Formula & Symmetry & Case & Method & Result \\
\hline
hexagonal ScTlS$_{2}$ & P6$_{3}$/mmc & biaxially strained by -2% in the (10-10) plane & DFT-PBEsol & E$_{strained}$ − E$_{unstrained}$ 6.715 meV per atom; mean biaxial stress (tension positive) -2.485 GPa \\
orthorhombic ordered Zr$_{0.75}$Hf$_{0.25}$O$_{2}$ & Amm2 & biaxially strained by +1.5% in the (001) plane & DFT-PBEsol & E$_{strained}$ − E$_{unstrained}$ 8.616 meV per atom; mean biaxial stress (tension positive) 8.429 GPa \\
tetragonal W$_{2}$AuAl$_{5}$ & P4/mmm & biaxially strained by +1.5% in the (001) plane & DFT-PBE & E$_{strained}$ − E$_{unstrained}$ 7.308 meV per atom; mean biaxial stress (tension positive) 4.890 GPa \\
monoclinic PtPdNi$_{2}$Si$_{4}$ & Pm & biaxially strained by +2.4% in the (100) plane & PET-OMat-S (machine-learned potential) & E$_{strained}$ − E$_{unstrained}$ 9.227 meV per atom; mean biaxial stress (tension positive) 4.348 GPa \\
trigonal Cd$_{5}$HgZn$_{2}$Se$_{8}$ & P3m1 & uniaxial strain ε = -2% along [0001] & DFT-PBE & E$_{strained}$ − E$_{unstrained}$ 2.390 meV per atom; longitudinal stress in uniaxial tension (+) or compression (−) -1.261 GPa \\
orthorhombic In$_{2}$BSbAs$_{2}$ & Imm2 & biaxially strained by -0.75% in the (001) plane & DFT-PBEsol & E$_{strained}$ − E$_{unstrained}$ 0.943 meV per atom; mean biaxial stress (tension positive) -0.800 GPa \\
orthorhombic ordered Mg$_{0.4}$Zn$_{0.6}$O & Imm2 & biaxially strained by +1.2% in the (010) plane & DFT-PBEsol & E$_{strained}$ − E$_{unstrained}$ 2.245 meV per atom; mean biaxial stress (tension positive) 2.679 GPa \\
tetragonal SnPbS$_{2}$ & P4/mmm & under +3% shear between [110] and [001] & DFT-PBEsol & E$_{strained}$ − E$_{unstrained}$ 1.326 meV per atom; shear component of the stress tensor 0.573 GPa \\
Li2PtPdZn4 & R-3m & -3% uniaxial strain along [11-20], other dimensions held & MACE-MPA-0 (machine-learned potential) & E$_{strained}$ − E$_{unstrained}$ 6.539 meV per atom; longitudinal stress in uniaxial tension (+) or compression (−) -5.043 GPa \\
trigonal ordered Ge$_{0.25}$Si$_{0.75}$C & P3m1 & +1.5% biaxial (0001) strain at constant perpendicular cell length & DFT-PBEsol & E$_{strained}$ − E$_{unstrained}$ 8.357 meV per atom; mean biaxial stress (tension positive) 8.153 GPa \\
rhombohedral ordered Sc$_{0.5}$In$_{0.5}$N & R-3m & biaxially strained by -2% in the (0001) plane & MACE-MPA-0 (machine-learned potential) & E$_{strained}$ − E$_{unstrained}$ 13.27 meV per atom; mean biaxial stress (tension positive) -9.074 GPa \\
tetragonal CaTl$_{2}$Si$_{2}$ & P4mm & biaxially strained by +0.5% in the (110) plane & SevenNet-0 (machine-learned potential) & E$_{strained}$ − E$_{unstrained}$ 0.251 meV per atom; mean biaxial stress (tension positive) 0.261 GPa \\
monoclinic ZrSnSe$_{4}$ & P2/m & biaxially strained by +1.5% in the (100) plane & PBE+D3(BJ) & E$_{strained}$ − E$_{unstrained}$ 3.502 meV per atom; mean biaxial stress (tension positive) 1.458 GPa \\
rhombohedral ordered AlAs$_{0.5}$Sb$_{0.5}$ & R3m & +1% biaxial (0001) strain at constant perpendicular cell length & DFT-PBEsol & E$_{strained}$ − E$_{unstrained}$ 2.260 meV per atom; mean biaxial stress (tension positive) 1.408 GPa \\
K2CdSe2O6 & R-3m & +1% biaxial strain in the (0001) plane, other dimensions held & DFT-PBE & E$_{strained}$ − E$_{unstrained}$ 1.061 meV per atom; mean biaxial stress (tension positive) 1.236 GPa \\
tetragonal Sc$_{4}$CuAgAl$_{2}$ & P4/mmm & biaxially strained by -2% in the (001) plane & MACE-MPA-0 (machine-learned potential) & E$_{strained}$ − E$_{unstrained}$ 4.127 meV per atom; mean biaxial stress (tension positive) -1.593 GPa \\